Calculated properties

DFT (r2SCAN) gives Ca3Al2N4 (C2/m) an EFG tensor eigenvalue Vzz for Al of -4.20 ×10²¹ V/m², an asymmetry parameter of the electric field gradient at Al of 0.20, an Al NQCC (absolute value) of 14.9 MHz and an Al NQR frequency ν_NQR (highest line) of 4.43 MHz. r2SCAN+U predicts that MnK3O4 (P213, cubic) has an average Bader charge of K of 0.85 e, an average Bader charge of Mn of 1.92 e and an average Bader charge of O of -1.12 e. DFT (r2SCAN) predicts that AlNi2Si (P21, monoclinic) has a bare plasma frequency ωpl of 4.20 eV, a vF,rms of 4.64 ×10⁵ m/s, a product of resistivity and mean free path of 14.5 ×10⁻¹⁶ Ω m², a ħω_p,min of 4.00 eV, a largest principal value of ωp of 4.34 eV and a ρλ along the most favorable axis of 13.5 ×10⁻¹⁶ Ω m². DFT (r2SCAN) gives Ba2ScO3Br (P4/nmm) an energy above the convex hull of 0.0 meV per atom, an atomization energy per atom of 5.78 eV per atom and a mass density of 5.38 g/cm³.